Computed values

When Al5PAs3Sb (Imm2) is calculated with PBEsol (remark: without LO-TO splitting), the highest zone-center phonon frequency is 413 cm-1.
When Mn$_2$Mo (C2/m, No. 12) is calculated with SevenNet-l3i5 (machine-learned potential) (remark: without LO-TO splitting), the highest zone-center phonon frequency is 271 cm-1.
We ran rVV10 on C$_{20}$H$_8$N$_2$S$_4$ (P2$_1$, No. 4) (under 6 GPa pressure) (remark: without LO-TO splitting) and found that its highest zone-center phonon frequency is 3241 cm-1.
When HgAsP (P3m1, No. 156) is calculated with PET-OMat-S (machine-learned potential) (remark: doubtful: it relaxed to a cell whose proportions differ from the given one's by over 8%; without LO-TO splitting), the highest zone-center phonon frequency is 411 cm-1.
We ran rVV10 on C$_8$H$_5$ClN$_4$ (P$\bar{1}$, No. 2) (under 3 GPa pressure) (remark: without LO-TO splitting) and found that its highest zone-center phonon frequency is 3161 cm-1.
We ran PBEsol on a freestanding sheet of GeSeTe (remark: without LO-TO splitting) and found that its highest zone-center phonon frequency is 251 cm-1.
When Sc$_6$Cu$_2$Ga$_3$Sn (I4mm, No. 107) is calculated with MACE-MPA-0 (machine-learned potential) (remark: without LO-TO splitting), the highest zone-center phonon frequency is 221 cm-1.
When Ti$_6$CuP$_2$ (P$\bar{6}$2m, No. 189) is calculated with r²SCAN (remark: without LO-TO splitting), the highest zone-center phonon frequency is 375 cm-1.
We ran PBEsol on Au2SnS2Se (Cmc21) (remark: without LO-TO splitting) and found that its highest zone-center phonon frequency is 372 cm-1.
When In$_7$NAs$_3$P$_3$ (R3m, No. 160) is calculated with MACE-MPA-0 (machine-learned potential) (remark: without LO-TO splitting), the highest zone-center phonon frequency is 516 cm-1.
When Ta4Ge3P (R-3m) is calculated with PBEsol (remark: without LO-TO splitting), the highest zone-center phonon frequency is 410 cm-1.
We ran PET-MAD-S 1.6 (machine-learned potential) on SnIn$_2$Se$_2$Te$_2$ (Imm2, No. 44) (remark: without LO-TO splitting) and found that its highest zone-center phonon frequency is 199 cm-1.